{"formula": "3C-SiC (F-43m) containing 3.0×10²¹ cm⁻³ of substitutional In_C (6.25% of the C sublattice)", "case": "periodic neutral impurities, r2SCAN lattice of the undoped host, spin-orbit coupling neglected", "xc": "r²SCAN", "remark": "not checked against measurements; the valence band edge is ill-defined", "calculated mean energy of the second-lowest impurity band in the gap (above the valence band edge) [eV]": 1.48, "calculated bottom of the second-lowest impurity band in the gap (above the valence band edge) [eV]": 1.05, "calculated top of the second-lowest impurity band in the gap (above the valence band edge) [eV]": 1.90, "filling of the second-lowest impurity band in the gap [%]": 78, "share on In of the second-lowest impurity band in the gap [%]": 31, "share on In's neighbors of the second-lowest impurity band in the gap [%]": 24}
{"formula": "3C-SiC (F-43m) containing 1.8×10²¹ cm⁻³ of substitutional Sn_C (3.7% of the C sublattice)", "case": "periodic neutral impurities, r2SCAN lattice of the undoped host, spin-orbit coupling neglected", "xc": "TASK on r2SCAN geometries", "remark": "not checked against measurements; the valence band edge is ill-defined", "calculated mean energy of the second-lowest impurity band in the gap (above the valence band edge) [eV]": 1.17, "calculated bottom of the second-lowest impurity band in the gap (above the valence band edge) [eV]": 0.76, "calculated top of the second-lowest impurity band in the gap (above the valence band edge) [eV]": 1.58, "filling of the second-lowest impurity band in the gap [%]": 100, "share on Sn of the second-lowest impurity band in the gap [%]": 34, "share on Sn's neighbors of the second-lowest impurity band in the gap [%]": 20}